First-principles data

PBEsol on HSE06 geometries predicts that the yttrium–hydrogen complex (Y_La–Hᵢ) in A-type La₂O₃ (charge 0, spin 1/2, about Cs symmetry, nucleus: La with 7 O at 2.35 to 2.74 Å, 4.81 Å from the atom with the most spin, mean of 2 alike) (remark: this charge is never the stable one; the isotropic part lacks core polarization) has an isotropic hyperfine constant a_iso of ¹³⁹La of 26.1 MHz and a ¹³⁹La dipolar hyperfine term A_dip (A∥ = A_iso + 2A_dip) of 4.90 MHz.